Computed values

Compound  Symmetry  Case  Theory  Result
GaBAs2  R3m  -0.75% biaxial strain in the (0001) plane  DFT (r2SCAN)  perpendicular strain ε⊥ along the (0001) normal 0.261 %
ScYAlN3  P3m1  -  PET-MAD-S 1.6 (machine-learned potential)  stiffness matrix element C44 129.6 GPa; polycrystalline Poisson's ratio ν (Hill average) 0.234; longitudinal wave velocity of the polycrystalline aggregate 8.432 km/s; S-wave velocity of the polycrystalline material 4.967 km/s; ΘD (elastic) 728.8 K
YRu2Si2  I4/mmm  -  DFT (PBE)  formation energy per atom -0.88 eV/atom
AlCu₂Ni  F4̄3m  -  DFT (PBEsol)  cell length a 5.701 Å; mass density 7.629 g cm⁻³; average nearest-neighbour interatomic distance 2.468 Å